Computed values

Crystal; Space group; Method; Result
B2AsSb; P-4m2; DD-r2SCANH; calculated band gap 1.41 eV
SrHgIn2Ge; I4mm; BEEF-vdW; lowest optical phonon at the zone centre (negative if imaginary) -29.48 cm⁻¹